Simulation summary

Within r2SCAN-D4//ωB97X-D3(BJ), gaseous MoHF5 (name: pentafluorohydridomolybdenum) (remark: not checked against measurements) is found to have a vertical ionisation energy (VIE) of 12.33 eV, an ionization energy (adiabatic, cation rearranged) of 8.29 eV, a vertical electron affinity (VEA) of 2.50 eV, an adiabatic electron affinity of 3.33 eV and a vertical detachment energy (VDE) of the anion of 3.84 eV.
Within scalar-relativistic r2SCAN, an isolated neutral Ca–Lu atom pair (lowest electronic state identified) is found to have a highest occupied molecular orbital energy at a separation of 2.2 Å of -2.88 eV, a highest occupied molecular orbital energy at a separation of 2.4 Å of -3.05 eV, a highest occupied molecular orbital energy at a separation of 2.6 Å of -3.12 eV and a highest occupied molecular orbital energy at a separation of 2.8 Å of -3.19 eV.
Within r2SCAN+rVV10//rev-vdW-DF2, adsorbed CHNH<sub>2</sub> on Al/Rh-terminated RhAl(110) (remark: the same calculation in rev-vdW-DF2 missed its lab check) is found to have a formation energy referenced to gas-phase CH<sub>4</sub>, NH<sub>3</sub> and H<sub>2</sub> of 1.29 eV.
Within LAK on r2SCAN geometries, an In atom (bonded to 5 O and 1 H; to 5 O without the defect; 1.95 Å from the defect) at an O vacancy holding one H (charge -1; as H on metal; the missing O was bonded to 1 In and 2 Ga; nearest metals Ga at 1.9 Å, In at 2.0 Å, Ga at 2.7 Å, Zn at 3.1 Å and Zn at 3.3 Å) in a-In–Ga–Zn–O with cation ratio In:Ga:Zn = 2:1:1 (remark: such values missed their lab check, which had only other elements; a learned potential made the glass; it may ionize in a larger cell; metals trap two of the electrons, and in HSE06 such forms are almost never as stable as charge +1) is found to have a ¹¹⁵In NMR quadrupolar coupling parameter C_Q of 151 MHz.
Within transition-state theory on r2SCAN+rVV10, the reaction [C2F3O2]* + Ru(tmm)(CO)3 → [C2F3O2]Ru(tmm)(CO)2* + CO (Ru(tmm)(CO)3 = tricarbonyl(trimethylenemethane)ruthenium) at a full inhibitor layer of CF3COOH (bound by CF3COOH + OH* → C2O2F3* + H2O; 3.4 per nm²) on amorphous SiO2 with 4.1 OH per nm² (1.45 nm² cell, gas at 10 Pa) (remark: not checked against measurements; one patch of a glass that a learned potential made; the slab has a lower form; with estimated vibrations) is found to have an Arrhenius desorption energy E<sub>des</sub> of the gaseous product, T = 250 °C of 0.31 eV, a log10(ν<sub>des</sub> / s⁻¹) of the gaseous product at 250 °C of 15.1 and a common logarithm of k<sub>des</sub> in s⁻¹ for the volatile product at 250 °C of 12.1.
Within HSE06 (relaxed in HSE06), interstitial H in amorphous In-Ga oxide (In:Ga = 1:5) (mean over samples) (remark: a learned potential made the glass; not checked against measurements; the RPA puts such levels lower in energy) is found to have a +1/-1 charge-state transition level measured downward from the CBM (each charge at its preferred site, non-hydride configurations excluded at -1) of -0.49 eV and a depth of the thermodynamic transition level ε(+1/-1) below the CBM, using the most stable site for each charge of -0.31 eV.
an uncharged 180° domain wall in a CuInP2S6-type monolayer of CuInP2S6 (at -2% biaxial strain, started between two rows of mobile ions, two walls per 2 cells) was studied in PBEsol (remark: not checked against measurements; the wall may be at a saddle, and functionals differ widely), where its domain wall formation energy (< 0 when stripe domains are lower in energy) equals -0.89 meV/Å and its maximum polar displacement between domain walls normalized to the single-domain value equals 1.
Within LAK on r2SCAN geometries, a Ga atom (bonded to 4 O; 3.72 Å from the defect) at an O vacancy holding two H (charge 0; as two H on metals; the missing O was bonded to 2 In, 1 Ga and 1 Zn; nearest metals In at 2.0 Å, Ga at 2.3 Å, In at 2.5 Å, Zn at 2.5 Å and Zn at 3.4 Å) in low-density non-crystalline InGaZnO<sub>4</sub> (mass density 4.75 g/cm³) (remark: such values missed their lab check; a learned potential made the glass) is found to have a ⁷¹Ga NMR quadrupolar coupling parameter C_Q of -25.0 MHz.
A substitutional Zn impurity (ZnC) in cubic diamond (carbon) (charge state -2, free-carrier scattering neglected, defect concentration 1 × 10²⁰ cm⁻³) was studied in HSE06 (partly with r2SCAN force constants) + T-matrix and Boltzmann transport (remark: the same calculation in r2SCAN missed its lab check on dopants that give free carriers; from a small supercell, whose images affect the defect strongly), where its κ<sub>ph</sub> at T = 200 K equals 1040 W m-1 K-1, its κ<sub>ph</sub> at T = 400 K equals 533 W m-1 K-1 and its κ<sub>ph</sub> at T = 600 K equals 459 W m-1 K-1.
the reaction of [Hf(OH)<sub>4</sub>(H<sub>2</sub>O)<sub>2</sub>] with HSO<sub>4</sub>⁻ and H⁺ in water to give [Hf(SO<sub>4</sub>)(OH)<sub>2</sub>(H<sub>2</sub>O)<sub>3</sub>] and H<sub>2</sub>O (ligand, in any protonation state: sulfate) was studied in r2SCAN-D4/SMD//B3LYP-D4 with 12 explicit outer waters (remark: not checked against measurements, and ωB97M-V/SMD's mean absolute error on binding constants is 1.8 log units), where its log K value for the reaction at 25 °C equals 8.6.
An O atom (bonded to C and Hf) of gaseous methoxo(methyl)bis(methylcyclopentadienyl)hafnium (Hf(MeCp)2Me(OMe)) (free gas-phase molecule) was studied in RPBE ΔSCF on r2SCAN+rVV10 geometries (remark: its lab check passed, but lacked some of these elements), where its E<sub>B</sub>(O 1s) (E<sub>vac</sub> = 0, calibrated to one experimental line) equals 536.34 eV and its O 1s XPS peak shift in binding energy, referenced to O with 2 bonded H neighbours in H<sub>2</sub>O vapour equals -3.56 eV.
gaseous MoO2Cl(OMe) (name: chloro(methoxo)dioxomolybdenum) was studied in ωB97X-D3(BJ), where its largest ∠O–Mo–O equals 110 degrees.